First-principles data

According to DFT-PBEsol, the point defect Sn_Al (site 2 of 2) in D022 Al3Nb in I4/mmm (1/27 substitution) has a mean density of states in a window of roughly ±0.4 eV centred on EF of 0.183 states/eV per atom.
According to DFT-r2SCAN, the point defect Mn_Rh in Rh2CrSe4 in P-1 (1/8 substitution) has a lattice constant a of 3.673 Å, a b of 6.480 Å, a length of lattice vector c of 6.723 Å, a doped-site bond distance d_avg, averaged over the 7 nearest neighbours of 2.675 Å and a relative change in volume per atom of 0.444 %.
At the DFT-HSE06 level, the point defect Fe_Ge in Bi2Ge3O9 in P6_3/m (1/6 substitution) (remark: doubtful: two programs disagree under PBEsol) shows a ΔE_sub of 2.3 eV.
At the DFT-HSE06 level, the (110) surface of Nb4Ru5Zn in P4/mmm (8.9 Å film) (remark: doubtful) shows a mean density of states in a window of roughly ±0.2 eV centred on EF of 0.458 states/eV per atom.
At the r²SCAN+SOC level, the point defect Au_Ir (14-fold site) in Ir5Sc2P2 in P4/mmm (1/20 substitution) shows a mean density of states in a window of roughly ±0.4 eV centred on EF of 0.308 states/eV per atom.
According to DFT-PBEsol, the (11-20) surface of CoNi3 in R-3m (3.7 Å film) has a mean NN distance of 2.315 Å, a separation of the film's two opposite outermost atomic planes of 2.290 Å and a shortest interatomic distance d_min of 2.239 Å.
According to DFT-HSE06, a two-dimensional (2D) nanosheet of CrCu2Se4 has a calculated widest DOS gap near the Fermi level EF of 0.996 eV and a calculated E_LUMO − E_HOMO of 0.996 eV.
According to MACE-MPA-0 (machine-learned potential), Co4Cr3Mn5Ge4 in P-43m has a bulk modulus B0 of 153 GPa.